We ran GGA-PBE on CsInSeTe (space group Pmm2) and found that its cell volume per atom is 44.5 Å^3/atom.

We ran SevenNet-0 (machine-learned potential) on FeCoNi2 (space group Pmmm) and found that its incompressibility is 142 GPa.

We ran PBE+D3(BJ) on ZrGeTe (space group P4/nmm) (-2.4% uniaxial strain along [001]) and found that its lowest zone-center optical phonon frequency (negative if imaginary) is 92.21 cm⁻¹.

When ZrNiSi2 (space group Pmn21) (+1.5% biaxial strain in the (100) plane) is calculated with WC, the calculated energy band gap is 0.00 eV.

We ran PET-OMAD-S (machine-learned potential) on Ti2InC MAX phase (-0.75% biaxial strain in the (11-20) plane) and found that its cell volume per atom is 14.5 Å^3/atom.

When monoclinic Cd3TeO6 (-1% biaxial strain in the (001) plane) is calculated with GGA-PBEsol, the cell volume per atom is 12.5 Å^3/atom.

When K4SrSe2F2 (space group P4/mmm) is calculated with PET-MAD-S 1.6+D3(BJ) (machine-learned potential), the cell volume per atom is 34.6 Å^3/atom.

When NaYF4 (space group R-3m) is calculated with GGA-PBEsol, the effective mass of electrons is 0.56 mₑ.

When FeAl2F9 (space group P-3m1) (+2% biaxial strain in the (0001) plane, other dimensions held) is calculated with DFT-LDA, the magnetic moment per atom is 0.42 μ_B/atom.

When HfTaV2S8 (space group P2/m) is calculated with GGA-PBE, the spin polarization around the Fermi energy is 47.44 % and the maximum local spin moment is 1.049 Bohr magnetons.

When NbWSSe3 (space group P3m1) (+2% biaxial strain in the (0001) plane, other dimensions held) is calculated with GFN1-xTB (tight binding) (remark: doubtful: it relaxed to a cell whose proportions differ from the given one's by over 8%), the electronic density of states near the Fermi level (within about 0.2 eV) is 0.821 states/eV per atom, the energy relative to the unstrained structure is 7.583 meV atom⁻¹ and the mean in-plane stress (negative in compression) is 3.147 GPa.

When CdZn5S3Se3 (space group Cm) (-1% biaxial strain in the (001) plane) is calculated with GGA-PBEsol, the mh* (harmonic average over directions) is 0.323 mₑ, the energy relative to the unstrained structure is 1.543 meV atom⁻¹ and the mean in-plane stress (negative in compression) is -1.023 GPa.